the gas-phase dissociative ionization e⁻ + ZrCl(NH2)3 → Zr(NH2)3⁺ + Cl + 2 e⁻ / B2GP-PLYP-D3(BJ)//ωB97X-D3(BJ) (remark: not checked against measurements) / thermochemical threshold energy at 0 K: 11.01 eV
NO2 + H⁺ + 2e⁻ channel in the electron ionization of gas-phase HONO, parent molecule: nitrous acid / r²SCAN-D4//ωB97X-D3(BJ) / thermochemical threshold energy at 0 K: 16.56 eV
the gas-phase dissociative ionization e⁻ + CoMe(CO) → CoMe⁺ + CO + 2 e⁻ / B2GP-PLYP-D3(BJ)//ωB97X-D3(BJ) (remark: not checked against measurements) / thermochemical threshold energy at 0 K: 9.42 eV
gas-phase ion-pair formation e⁻ + Mo(NtBu)(OH) → Mo(NtBu)⁺ + OH⁻ + e⁻ / r²SCAN-D4//ωB97X-D3(BJ) (remark: not checked against measurements) / thermochemical threshold energy at 0 K: 9.31 eV
SeO2Br⁺ (rearranged) + Br + 2e⁻ channel in the electron ionization of gas-phase SeO2Br2 / r²SCAN-D4//ωB97X-D3(BJ) (remark: not checked against measurements) / thermochemical threshold energy at 0 K: 10.72 eV
MoCl4 + Br⁺ + 2e⁻ channel in the electron ionization of gas-phase MoCl4Br / r²SCAN-D4//ωB97X-D3(BJ) (remark: not checked against measurements) / thermochemical threshold energy at 0 K: 13.32 eV
Br-loss channel forming ReO⁻ in DEA to gaseous ReOBr / CCSD(T)//ωB97X-D3(BJ) (remark: not checked against measurements; some of this molecule's thresholds have a large triples correction) / thermochemical threshold energy at 0 K: 2.46 eV
reaction IrH(PF3)4(g) + e⁻ → IrH(PF3)3(g) + PF3⁺(g) + 2e⁻ / ωB97M-V//ωB97X-D3(BJ) (remark: not checked against measurements) / thermochemical threshold energy at 0 K: 13.26 eV